Relaxed structures from a DFT study of Cu substituting for Al at the coincidence interface of Al-terminated θ-CuAl2(001) with N-terminated WC-type TaN(0001)

They can include metastable forms and reference structures, such as a clean host or a free molecule. Learned potentials proposed many of the starting structures, and made any amorphous part.

A periodic cell (Al69Cu36N60Ta45), relaxed in r2SCAN with the first 48 atoms held:
210
Lattice="6.0007 6.0007 0 -12.0015 6.0007 0 1.5852 -1.3009 23.6396" pbc="T T T"
Al -7.888 7.92 0.048
Al -6.101 5.564 0.121
Cu -2.649 1.955 0.207
Cu -4.348 3.861 0.344
Cu -5.014 10.534 0.313
Cu 1.982 3.506 0.373
Ta 2.414 3.296 19.545
Ta -8.792 6.501 19.523
Ta 0.441 1.294 19.583
Ta -2.379 2.1 19.61
Ta -5.167 2.895 19.628
Ta -8.007 3.704 19.608
Ta -0.363 4.107 19.622
Ta 4.445 5.267 19.611
Ta -6.003 5.741 19.588
Ta 1.62 6.073 19.624
Ta -3.972 7.672 19.572
Ta -6.811 8.509 19.629
Ta -4.737 10.483 19.587
Ta -3.17 4.881 19.679
Ta -1.151 6.881 19.659
N 3.539 2.09 20.931
N -4.884 4.519 20.934
N -5.588 7.357 20.91
N 1.65 0.088 20.95
N -1.157 0.886 21.026
N -3.944 1.644 20.988
N 0.851 2.896 20.973
N -1.916 3.66 20.967
N 5.71 4.121 21.015
N 2.834 4.846 21.013
N -7.643 5.353 20.952
N 0.045 5.705 20.963
N -2.757 6.54 20.968
N -3.585 9.213 20.992
N -0.752 8.518 21.182
Al 0.135 -0.305 21.998
Al -0.708 2.571 22.012
Al -6.489 4.3 21.966
Al 3.184 6.413 22.008
Al -2.411 8.03 22.04
Al -5.239 8.851 21.987
Al 2.431 3.262 22.124
Cu -4.394 6.072 22.137
Al -8.789 6.513 22.086
Al 0.871 7.958 22.419
Cu -2.256 4.601 22.759
Al 0.235 5.35 22.809
Cu -0.273 2.613 0.246
Cu 0.576 7.701 0.611
Cu 4.34 4.394 0.699
Cu -1.969 4.698 0.673
Cu -8.519 5.178 0.712
Cu -5.391 7.99 0.744
Al -10.368 6.836 1.027
Al 2.294 5.925 1.397
Al -3.914 6.051 1.713
Al -3.275 8.953 1.673
Al -1.068 0.714 1.777
Al 0.151 4.293 2.144
Al -1.302 6.965 2.062
Al -5.951 3.813 2.245
Al -3.095 2.759 2.329
Al -7.162 6.751 2.313
Al -8.898 8.761 2.419
Al -5.973 9.902 2.432
Cu 0.803 1.945 3.046
Cu -8.099 4.639 3.135
Cu -2.13 4.875 3.144
Cu 3.912 4.882 3.203
Cu 0.838 7.615 3.158
Cu -5.082 7.724 3.193
Al -9.247 6.746 4.269
Al -1.175 2.775 4.376
Al 5.913 5.815 4.425
Al -3.109 6.826 4.428
Al 2.894 6.803 4.413
Al -4.148 9.828 4.405
Al -4.242 3.849 4.467
Al -6.072 5.706 4.524
Al -1.19 8.693 4.498
Al 1.79 3.879 4.572
Al -0.107 5.736 4.568
Al -7.272 8.685 4.564
Cu -8.182 4.83 5.537
Cu 0.826 1.793 5.613
Cu -2.168 4.803 5.561
Cu -5.139 7.817 5.581
Cu 3.881 4.816 5.684
Cu 0.842 7.759 5.674
Al -3.108 2.814 6.612
Al -10.192 5.848 6.725
Al -1.212 0.881 6.753
Al -0.153 3.735 6.821
Al -6.157 3.873 6.769
Al 1.892 5.649 6.846
Al -4.136 5.806 6.823
Al -1.269 6.8 6.838
Al -7.179 6.883 6.799
Al -3.147 8.827 6.758
Al -6.175 9.831 6.783
Al 2.826 2.78 6.887
Cu -8.226 4.821 7.978
Cu -5.095 7.895 8.024
Cu -2.112 4.721 8.055
Al 0.927 7.752 8.22
Cu -4.338 4.01 8.726
Al 0.496 1.494 8.89
Al 4.183 5.187 8.864
Al -2.302 2.2 9.011
Al -8.833 6.898 9.031
Al -4.918 10.587 8.953
Al -6.06 5.78 9.072
Cu -7.045 8.745 9.146
Cu -6.752 3.227 9.197
Cu -3.46 6.44 9.212
Cu 2.374 3.299 9.289
Cu -0.195 3.945 9.317
Cu 1.769 5.831 9.323
Cu -0.95 6.608 9.322
Cu -3.195 8.916 9.267
Al -5.145 8.89 11.149
Al 4.007 3.693 11.236
Al -9.168 4.863 11.163
Al -1.536 5.193 11.233
Al 5.989 5.734 11.19
Al -7.185 6.913 11.233
Al 0.51 7.226 11.242
Al -2.221 7.935 11.18
Al 2.007 1.706 11.274
Al -0.826 2.546 11.289
Al -6.305 4.089 11.336
Al 1.238 4.469 11.279
Al -4.374 6.021 11.337
Al 3.168 6.552 11.258
N -1.179 0.893 12.307
N -7.594 5.28 12.29
N -10.378 6.082 12.302
N -5.562 7.316 12.278
N -8.366 8.083 12.331
N -0.747 8.461 12.343
N -3.568 9.286 12.323
N -6.367 10.096 12.286
N 0.838 2.87 12.363
N -1.912 3.706 12.399
N -4.824 4.54 12.406
N 2.85 4.873 12.352
N 0.045 5.665 12.386
N -2.75 6.465 12.351
N 2.009 7.625 12.39
Ta 0.421 1.285 13.8
Ta -2.392 2.105 13.77
Ta -5.152 2.884 13.775
Ta 2.437 3.282 13.811
Ta -0.363 4.085 13.829
Ta -3.17 4.869 13.78
Ta 4.43 5.294 13.795
Ta -5.982 5.7 13.801
Ta 1.634 6.077 13.824
Ta -8.777 6.482 13.783
Ta -1.163 6.879 13.82
Ta -3.964 7.695 13.785
Ta -6.765 8.497 13.782
Ta -1.976 9.681 13.785
Ta -4.774 10.49 13.773
N 1.623 0.085 15.22
N -1.181 0.894 15.234
N -3.976 1.693 15.24
N 3.633 2.089 15.222
N 0.827 2.883 15.244
N -1.979 3.692 15.243
N 5.63 4.092 15.223
N -4.776 4.493 15.232
N 2.836 4.89 15.243
N -7.581 5.284 15.226
N -2.774 6.485 15.242
N -5.571 7.3 15.227
N -0.769 8.491 15.239
N -3.573 9.291 15.222
N 0.023 5.696 15.266
Ta 0.423 1.287 16.687
Ta -2.374 2.091 16.701
Ta -5.173 2.891 16.707
Ta 2.43 3.29 16.686
Ta -7.967 3.683 16.692
Ta -0.376 4.091 16.713
Ta -3.173 4.888 16.715
Ta 4.433 5.291 16.696
Ta -5.971 5.69 16.692
Ta 1.629 6.093 16.713
Ta -8.772 6.486 16.669
Ta -1.17 6.89 16.72
Ta -3.968 7.683 16.689
Ta -6.769 8.492 16.688
Ta -4.771 10.486 16.683
N 1.616 0.092 18.099
N -1.176 0.89 18.122
N -3.978 1.699 18.144
N 3.625 2.099 18.096
N 0.821 2.889 18.112
N 5.629 4.093 18.125
N -4.777 4.496 18.149
N 2.836 4.897 18.124
N -7.579 5.292 18.109
N 0.025 5.699 18.149
N -5.588 7.306 18.11
N -0.772 8.498 18.146
N -3.57 9.289 18.113
N -1.982 3.696 18.151
N -2.765 6.477 18.15

A periodic cell (Al69Cu36N60Ta45), relaxed in r2SCAN with the first 48 atoms held:
210
Lattice="6.0007 6.0007 0 -12.0015 6.0007 0 1.5852 -1.3009 23.6396" pbc="T T T"
Al -7.888 7.92 0.048
Al -6.101 5.564 0.121
Cu -2.649 1.955 0.207
Cu -4.348 3.861 0.344
Cu -5.014 10.534 0.313
Cu 1.982 3.506 0.373
Ta 2.414 3.296 19.545
Ta -8.792 6.501 19.523
Ta 0.441 1.294 19.583
Ta -2.379 2.1 19.61
Ta -5.167 2.895 19.628
Ta -8.007 3.704 19.608
Ta -0.363 4.107 19.622
Ta 4.445 5.267 19.611
Ta -6.003 5.741 19.588
Ta 1.62 6.073 19.624
Ta -3.972 7.672 19.572
Ta -6.811 8.509 19.629
Ta -4.737 10.483 19.587
Ta -3.17 4.881 19.679
Ta -1.151 6.881 19.659
N 3.539 2.09 20.931
N -4.884 4.519 20.934
N -5.588 7.357 20.91
N 1.65 0.088 20.95
N -1.157 0.886 21.026
N -3.944 1.644 20.988
N 0.851 2.896 20.973
N -1.916 3.66 20.967
N 5.71 4.121 21.015
N 2.834 4.846 21.013
N -7.643 5.353 20.952
N 0.045 5.705 20.963
N -2.757 6.54 20.968
N -3.585 9.213 20.992
N -0.752 8.518 21.182
Al 0.135 -0.305 21.998
Al -0.708 2.571 22.012
Al -6.489 4.3 21.966
Al 3.184 6.413 22.008
Al -2.411 8.03 22.04
Al -5.239 8.851 21.987
Al 2.431 3.262 22.124
Cu -4.394 6.072 22.137
Al -8.789 6.513 22.086
Al 0.871 7.958 22.419
Cu -2.256 4.601 22.759
Al 0.235 5.35 22.809
Cu -0.266 2.595 0.234
Cu 0.578 7.696 0.607
Cu 4.338 4.386 0.691
Cu -1.963 4.676 0.665
Cu -8.525 5.154 0.703
Cu -5.393 7.975 0.741
Al -10.372 6.825 1.013
Al 2.285 5.91 1.373
Al -3.913 6.028 1.707
Al -3.274 8.921 1.661
Al -1.072 0.696 1.77
Al -1.3 6.921 2.043
Al 0.154 4.243 2.15
Al -5.964 3.769 2.226
Al -3.119 2.717 2.328
Al -7.187 6.723 2.303
Al -8.922 8.726 2.415
Al -5.976 9.874 2.422
Cu 0.793 1.886 3.054
Cu -8.114 4.6 3.122
Cu -2.136 4.827 3.122
Cu 0.832 7.553 3.147
Cu 3.896 4.85 3.172
Cu -5.098 7.683 3.181
Al -9.255 6.703 4.275
Al -1.191 2.704 4.36
Al 5.887 5.753 4.435
Al 2.877 6.74 4.422
Al -3.11 6.785 4.399
Al -4.165 9.776 4.407
Al -4.269 3.778 4.454
Al -6.103 5.644 4.49
Al -7.277 8.628 4.536
Al -1.197 8.644 4.468
Al 1.749 3.807 4.568
Al -0.12 5.677 4.555
Cu -2.187 4.738 5.523
Cu -8.203 4.763 5.527
Cu 0.789 1.718 5.617
Cu 3.846 4.728 5.629
Cu -5.154 7.764 5.558
Cu 0.831 7.688 5.661
Al -3.084 2.711 6.57
Al -4.232 5.667 6.681
Al -10.214 5.778 6.701
Al -1.226 0.703 6.816
Al -0.176 3.648 6.807
Al -6.223 3.778 6.76
Al -1.274 6.726 6.81
Al -7.212 6.816 6.769
Al -3.147 8.75 6.763
Al -6.243 9.769 6.789
Al 2.793 2.713 6.856
Al 1.916 5.54 6.883
Cu -2.137 4.643 8.002
Cu -8.278 4.781 7.977
Cu -5.122 7.788 7.977
Al 0.917 7.674 8.19
Cu -4.39 3.957 8.64
Al 0.47 1.482 8.9
Al -2.344 2.082 8.999
Al -8.855 6.893 9.028
Al -5.016 10.591 8.954
Al -6.146 5.722 9.074
Al -3.372 6.455 9.085
Cu -7.028 8.74 9.145
Cu 4.53 5.47 9.179
Cu -0.778 9.171 9.207
Cu 2.369 3.314 9.257
Cu -0.204 3.933 9.307
Cu 1.899 5.842 9.338
Cu -0.92 6.527 9.318
Cu -3.282 8.931 9.297
Al 4.007 3.729 11.181
Al -9.172 4.885 11.161
Al 5.998 5.75 11.235
Al -7.189 6.931 11.226
Al 0.53 7.237 11.231
Al -2.226 7.974 11.207
Al -5.162 8.911 11.18
Al 2.014 1.727 11.271
Al -0.827 2.562 11.287
Al -6.305 4.099 11.336
Al 1.244 4.484 11.268
Al -1.522 5.207 11.271
Al 3.18 6.546 11.289
Al -4.387 6.026 11.364
N -1.175 0.911 12.32
N -7.595 5.288 12.296
N -10.376 6.094 12.308
N -5.564 7.323 12.283
N -8.365 8.098 12.328
N -0.741 8.468 12.344
N -3.564 9.296 12.333
N -6.367 10.105 12.294
N 0.841 2.885 12.364
N -1.911 3.714 12.405
N -4.824 4.541 12.413
N 2.852 4.878 12.361
N 0.053 5.678 12.389
N -2.746 6.479 12.351
N 2.014 7.634 12.399
Ta 0.424 1.296 13.805
Ta -2.389 2.114 13.777
Ta -5.151 2.891 13.78
Ta 2.441 3.29 13.81
Ta -0.359 4.093 13.833
Ta -3.169 4.877 13.785
Ta 4.433 5.299 13.8
Ta -5.984 5.706 13.806
Ta 1.637 6.085 13.829
Ta -8.776 6.491 13.784
Ta -1.16 6.888 13.824
Ta -3.964 7.702 13.792
Ta -6.766 8.504 13.783
Ta -1.975 9.69 13.791
Ta -4.771 10.498 13.78
N 1.625 0.092 15.224
N -1.179 0.9 15.238
N -3.974 1.699 15.244
N 3.634 2.095 15.223
N 0.83 2.89 15.246
N -1.977 3.699 15.247
N 5.631 4.098 15.226
N -4.775 4.499 15.236
N 2.839 4.896 15.246
N -7.58 5.291 15.229
N -2.773 6.491 15.245
N -5.571 7.306 15.23
N -0.767 8.497 15.243
N -3.572 9.296 15.227
N 0.025 5.701 15.269
Ta 0.425 1.291 16.689
Ta -2.373 2.095 16.704
Ta -5.172 2.895 16.709
Ta 2.431 3.294 16.686
Ta -7.966 3.687 16.695
Ta -0.374 4.095 16.715
Ta -3.172 4.893 16.717
Ta 4.434 5.295 16.698
Ta -5.97 5.694 16.694
Ta 1.631 6.097 16.715
Ta -8.772 6.49 16.671
Ta -1.169 6.894 16.722
Ta -3.967 7.687 16.692
Ta -6.768 8.496 16.689
Ta -4.77 10.49 16.685
N 1.616 0.094 18.1
N -1.176 0.892 18.124
N -3.977 1.701 18.146
N 3.625 2.101 18.097
N 0.821 2.891 18.112
N 5.63 4.095 18.127
N 2.837 4.899 18.125
N -7.579 5.294 18.11
N -5.588 7.309 18.111
N -0.772 8.5 18.148
N -3.57 9.291 18.115
N -1.982 3.698 18.152
N -4.777 4.498 18.151
N 0.025 5.702 18.15
N -2.765 6.479 18.151

A periodic cell (Al69Cu36N60Ta45), relaxed in r2SCAN with the first 48 atoms held:
210
Lattice="6.0007 6.0007 0 -12.0015 6.0007 0 1.5852 -1.3009 23.6396" pbc="T T T"
Al -7.888 7.92 0.048
Al -6.101 5.564 0.121
Cu -2.649 1.955 0.207
Cu -4.348 3.861 0.344
Cu -5.014 10.534 0.313
Cu 1.982 3.506 0.373
Ta 2.414 3.296 19.545
Ta -8.792 6.501 19.523
Ta 0.441 1.294 19.583
Ta -2.379 2.1 19.61
Ta -5.167 2.895 19.628
Ta -8.007 3.704 19.608
Ta -0.363 4.107 19.622
Ta 4.445 5.267 19.611
Ta -6.003 5.741 19.588
Ta 1.62 6.073 19.624
Ta -3.972 7.672 19.572
Ta -6.811 8.509 19.629
Ta -4.737 10.483 19.587
Ta -3.17 4.881 19.679
Ta -1.151 6.881 19.659
N 3.539 2.09 20.931
N -4.884 4.519 20.934
N -5.588 7.357 20.91
N 1.65 0.088 20.95
N -1.157 0.886 21.026
N -3.944 1.644 20.988
N 0.851 2.896 20.973
N -1.916 3.66 20.967
N 5.71 4.121 21.015
N 2.834 4.846 21.013
N -7.643 5.353 20.952
N 0.045 5.705 20.963
N -2.757 6.54 20.968
N -3.585 9.213 20.992
N -0.752 8.518 21.182
Al 0.135 -0.305 21.998
Al -0.708 2.571 22.012
Al -6.489 4.3 21.966
Al 3.184 6.413 22.008
Al -2.411 8.03 22.04
Al -5.239 8.851 21.987
Al 2.431 3.262 22.124
Cu -4.394 6.072 22.137
Al -8.789 6.513 22.086
Al 0.871 7.958 22.419
Cu -2.256 4.601 22.759
Al 0.235 5.35 22.809
Cu -0.269 2.606 0.24
Cu 0.59 7.698 0.615
Cu 4.342 4.39 0.697
Cu -1.962 4.688 0.67
Cu -8.519 5.176 0.707
Cu -5.382 7.982 0.738
Al -10.366 6.834 1.015
Al 2.3 5.92 1.388
Al -3.9 6.042 1.708
Al -3.264 8.944 1.656
Al -1.061 0.705 1.768
Al 0.157 4.279 2.138
Al -1.285 6.955 2.062
Al -3.08 2.751 2.331
Al -5.908 3.808 2.262
Al -7.154 6.74 2.308
Al -8.889 8.747 2.412
Al -5.969 9.882 2.425
Cu 0.812 1.934 3.033
Cu -8.08 4.617 3.121
Cu -2.11 4.859 3.14
Cu 3.914 4.872 3.195
Cu 0.865 7.591 3.162
Cu -5.067 7.706 3.186
Al -9.23 6.72 4.25
Al -1.162 2.752 4.38
Al 5.926 5.795 4.404
Al -3.075 6.819 4.414
Al 2.917 6.794 4.443
Al -4.133 9.807 4.393
Al -4.207 3.789 4.499
Al -6.057 5.665 4.501
Al -1.157 8.674 4.49
Al 1.799 3.867 4.561
Al -0.091 5.725 4.566
Al -7.263 8.665 4.554
Cu -8.174 4.8 5.525
Cu -2.147 4.782 5.55
Cu 0.853 1.772 5.58
Cu -5.125 7.798 5.56
Cu 3.891 4.786 5.665
Cu 0.877 7.737 5.696
Al -1.177 0.846 6.723
Al -3.047 2.793 6.706
Al -4.192 5.715 6.7
Al -10.199 5.828 6.702
Al -0.136 3.699 6.806
Al -6.176 3.817 6.776
Al -1.208 6.786 6.832
Al -7.192 6.858 6.767
Al -3.121 8.787 6.763
Al -6.174 9.806 6.784
Al 2.833 2.766 6.871
Al 1.908 5.628 6.853
Cu -2.091 4.72 8.03
Cu -8.248 4.813 7.961
Cu -5.093 7.829 7.986
Al 1.031 7.77 8.273
Cu -4.346 4.07 8.715
Al 0.418 1.519 8.923
Cu -2.192 1.893 8.924
Al 4.181 5.21 8.877
Al -8.866 6.899 9.019
Al -4.968 10.644 8.957
Al -6.15 5.774 9.072
Al -3.331 6.517 9.097
Cu -7.028 8.737 9.148
Cu -6.752 3.209 9.194
Cu 2.371 3.296 9.278
Cu -0.187 3.967 9.305
Cu 1.783 5.812 9.331
Cu -0.867 6.578 9.324
Cu -3.246 8.981 9.302
Al -0.865 2.554 11.236
Al 4.008 3.697 11.232
Al -9.177 4.882 11.176
Al 5.976 5.747 11.207
Al 3.162 6.562 11.24
Al -7.19 6.923 11.232
Al -2.233 7.981 11.215
Al -5.163 8.905 11.168
Al 1.994 1.709 11.271
Al -6.309 4.102 11.332
Al 1.232 4.47 11.283
Al -1.525 5.206 11.251
Al 0.512 7.236 11.254
Al -4.386 6.021 11.357
N -1.187 0.901 12.301
N -7.599 5.286 12.297
N -10.383 6.086 12.308
N -2.749 6.476 12.349
N -5.565 7.32 12.284
N -8.371 8.086 12.33
N -0.746 8.469 12.344
N -3.569 9.29 12.335
N -6.369 10.1 12.295
N 0.828 2.874 12.357
N -1.917 3.71 12.39
N -4.83 4.54 12.412
N 2.847 4.875 12.352
N 0.044 5.673 12.39
N 2.008 7.629 12.389
Ta 0.416 1.291 13.797
Ta -2.394 2.108 13.765
Ta -5.155 2.889 13.778
Ta 2.433 3.285 13.809
Ta -0.366 4.086 13.826
Ta -3.172 4.873 13.78
Ta 4.426 5.297 13.795
Ta -5.987 5.703 13.806
Ta 1.633 6.08 13.825
Ta -8.781 6.487 13.786
Ta -1.165 6.883 13.824
Ta -3.967 7.699 13.792
Ta -6.769 8.5 13.785
Ta -1.978 9.687 13.793
Ta -4.776 10.494 13.779
N 1.62 0.089 15.222
N -1.184 0.897 15.232
N -3.977 1.696 15.24
N 3.63 2.092 15.223
N 0.824 2.886 15.242
N -1.981 3.694 15.241
N 5.627 4.095 15.226
N -4.778 4.496 15.234
N 2.834 4.892 15.243
N -7.583 5.288 15.23
N -2.775 6.488 15.244
N -5.573 7.303 15.231
N -0.77 8.495 15.243
N -3.575 9.294 15.227
N 0.022 5.697 15.266
Ta 0.421 1.289 16.686
Ta -2.376 2.093 16.7
Ta -5.174 2.893 16.708
Ta 2.428 3.292 16.685
Ta -7.968 3.685 16.696
Ta -0.377 4.093 16.712
Ta -3.174 4.89 16.715
Ta 4.431 5.294 16.696
Ta -5.972 5.692 16.694
Ta 1.628 6.095 16.713
Ta -8.774 6.488 16.671
Ta -1.171 6.891 16.721
Ta -3.969 7.685 16.692
Ta -6.771 8.494 16.69
Ta -4.773 10.488 16.685
N 1.615 0.093 18.1
N -1.177 0.891 18.122
N -3.978 1.7 18.144
N 3.623 2.1 18.097
N 0.82 2.89 18.111
N 5.628 4.094 18.126
N -4.778 4.497 18.15
N 2.835 4.898 18.124
N -7.58 5.293 18.11
N 0.024 5.7 18.149
N -5.59 7.308 18.111
N -0.773 8.499 18.147
N -3.571 9.29 18.115
N -1.983 3.697 18.151
N -2.766 6.478 18.151

A periodic cell (Al69Cu36N60Ta45), relaxed in r2SCAN with the first 48 atoms held:
210
Lattice="6.0007 6.0007 0 -12.0015 6.0007 0 1.5852 -1.3009 23.6396" pbc="T T T"
Al -7.888 7.92 0.048
Al -6.101 5.564 0.121
Cu -2.649 1.955 0.207
Cu -4.348 3.861 0.344
Cu -5.014 10.534 0.313
Cu 1.982 3.506 0.373
Ta 2.414 3.296 19.545
Ta -8.792 6.501 19.523
Ta 0.441 1.294 19.583
Ta -2.379 2.1 19.61
Ta -5.167 2.895 19.628
Ta -8.007 3.704 19.608
Ta -0.363 4.107 19.622
Ta 4.445 5.267 19.611
Ta -6.003 5.741 19.588
Ta 1.62 6.073 19.624
Ta -3.972 7.672 19.572
Ta -6.811 8.509 19.629
Ta -4.737 10.483 19.587
Ta -3.17 4.881 19.679
Ta -1.151 6.881 19.659
N 3.539 2.09 20.931
N -4.884 4.519 20.934
N -5.588 7.357 20.91
N 1.65 0.088 20.95
N -1.157 0.886 21.026
N -3.944 1.644 20.988
N 0.851 2.896 20.973
N -1.916 3.66 20.967
N 5.71 4.121 21.015
N 2.834 4.846 21.013
N -7.643 5.353 20.952
N 0.045 5.705 20.963
N -2.757 6.54 20.968
N -3.585 9.213 20.992
N -0.752 8.518 21.182
Al 0.135 -0.305 21.998
Al -0.708 2.571 22.012
Al -6.489 4.3 21.966
Al 3.184 6.413 22.008
Al -2.411 8.03 22.04
Al -5.239 8.851 21.987
Al 2.431 3.262 22.124
Cu -4.394 6.072 22.137
Al -8.789 6.513 22.086
Al 0.871 7.958 22.419
Cu -2.256 4.601 22.759
Al 0.235 5.35 22.809
Cu -0.268 2.606 0.236
Cu 0.578 7.699 0.604
Cu 4.336 4.392 0.691
Cu -1.969 4.69 0.666
Cu -8.519 5.163 0.704
Cu -5.387 7.98 0.74
Al -10.362 6.831 1.009
Al 2.294 5.923 1.387
Al -3.918 6.035 1.712
Al -3.273 8.936 1.667
Al -1.062 0.699 1.752
Al -1.298 6.947 2.046
Al 0.15 4.282 2.129
Al -5.964 3.791 2.225
Al -3.099 2.742 2.325
Al -7.171 6.74 2.302
Al -8.897 8.747 2.408
Al -5.98 9.878 2.419
Cu 0.801 1.929 3.019
Cu -8.108 4.625 3.123
Cu -2.131 4.858 3.128
Cu 0.842 7.59 3.147
Cu 3.91 4.87 3.186
Cu -5.087 7.702 3.187
Al -1.175 2.748 4.346
Al -9.247 6.727 4.254
Al 5.912 5.786 4.406
Al -3.098 6.82 4.405
Al 2.893 6.779 4.407
Al -4.152 9.799 4.393
Al -4.256 3.813 4.453
Al 1.785 3.864 4.539
Al -6.095 5.672 4.495
Al -7.272 8.663 4.55
Al -1.184 8.675 4.475
Al -0.108 5.715 4.551
Cu -8.2 4.8 5.526
Cu -2.17 4.779 5.532
Cu 0.822 1.765 5.569
Cu -5.144 7.794 5.564
Cu 3.882 4.79 5.66
Cu 0.842 7.729 5.672
Al -3.087 2.768 6.588
Al -1.195 0.849 6.75
Al -4.219 5.711 6.688
Al -10.214 5.828 6.704
Al 2.822 2.735 6.823
Al -0.146 3.698 6.773
Al -6.21 3.822 6.761
Al 1.891 5.601 6.834
Al -7.199 6.846 6.772
Al -1.25 6.774 6.825
Al -3.139 8.784 6.758
Al -6.188 9.799 6.785
Cu -2.111 4.694 8.007
Cu -8.27 4.81 7.969
Cu -5.105 7.821 7.991
Al 0.938 7.736 8.222
Cu -4.376 4.023 8.652
Al 0.475 1.474 8.915
Al 4.214 5.198 8.886
Al -2.307 2.2 9.018
Al -8.847 6.909 9.025
Al -4.944 10.606 8.954
Al -6.155 5.761 9.075
Al -3.352 6.479 9.098
Cu -6.771 3.212 9.195
Cu 2.373 3.305 9.206
Cu -7.021 8.757 9.173
Cu -0.181 3.929 9.253
Cu 1.813 5.828 9.295
Cu -0.886 6.542 9.341
Cu -3.234 8.94 9.292
Cu 1.256 4.422 11.136
Al -9.173 4.877 11.176
Al 5.99 5.742 11.217
Al -7.189 6.923 11.236
Al -2.237 7.983 11.229
Al -5.162 8.909 11.176
Al 1.98 1.722 11.287
Al -0.779 2.547 11.312
Al 3.993 3.721 11.255
Al -6.304 4.094 11.337
Al -1.486 5.227 11.301
Al 3.172 6.504 11.3
Al 0.501 7.194 11.28
Al -4.381 6.02 11.367
N -1.176 0.895 12.319
N -7.596 5.284 12.297
N -10.372 6.075 12.308
N -5.564 7.32 12.282
N -8.374 8.091 12.316
N -0.748 8.475 12.35
N -3.564 9.287 12.331
N -6.356 10.098 12.298
N 0.825 2.815 12.404
N -1.9 3.71 12.382
N -4.826 4.538 12.413
N 2.907 4.888 12.389
N -2.756 6.481 12.36
N 2.01 7.62 12.379
N -0.007 5.729 12.45
Ta 0.422 1.277 13.817
Ta -2.391 2.109 13.767
Ta -5.15 2.888 13.78
Ta 2.43 3.292 13.793
Ta -0.352 4.09 13.816
Ta -3.169 4.871 13.784
Ta 4.442 5.295 13.812
Ta -5.985 5.703 13.808
Ta 1.632 6.071 13.812
Ta -8.777 6.487 13.786
Ta -1.172 6.893 13.84
Ta -3.968 7.698 13.797
Ta -6.768 8.499 13.786
Ta -1.976 9.689 13.797
Ta -4.768 10.489 13.784
N 1.628 0.084 15.231
N -1.183 0.899 15.247
N -3.975 1.692 15.24
N 3.63 2.094 15.224
N 0.828 2.885 15.243
N -1.975 3.695 15.242
N 5.633 4.09 15.234
N -4.776 4.496 15.236
N 2.837 4.892 15.243
N -7.58 5.289 15.234
N -5.573 7.301 15.235
N -3.572 9.292 15.233
N 0.022 5.7 15.268
N -2.779 6.487 15.255
N -0.767 8.5 15.253
Ta 0.423 1.289 16.691
Ta -2.374 2.093 16.7
Ta -5.171 2.892 16.709
Ta 2.429 3.293 16.682
Ta -7.965 3.685 16.698
Ta -0.375 4.093 16.711
Ta -3.172 4.889 16.717
Ta 4.432 5.293 16.701
Ta -5.97 5.691 16.696
Ta 1.63 6.095 16.71
Ta -8.772 6.489 16.672
Ta -1.17 6.892 16.726
Ta -3.968 7.684 16.695
Ta -6.77 8.493 16.691
Ta -4.77 10.487 16.688
N 1.616 0.093 18.102
N -1.177 0.891 18.126
N -3.977 1.699 18.145
N 3.624 2.1 18.098
N 0.821 2.89 18.113
N 5.629 4.093 18.129
N 2.835 4.898 18.125
N -7.579 5.293 18.112
N -5.589 7.308 18.113
N -0.771 8.499 18.15
N -3.57 9.29 18.117
N -1.982 3.697 18.152
N -4.777 4.497 18.152
N 0.026 5.7 18.15
N -2.765 6.477 18.154
